Calculated properties

DFT-r2SCAN predicts that La2Y2Ge2O (I4/mmm) has a theoretical density of 5.991 g/cm^3, an avg. NN distance rNN of 2.692 angstrom, an a-axis length of 4.572 angstrom, a c of 16.36 angstrom and an avg. NN distance at the Ge site (9 neighbors) of 3.214 angstrom.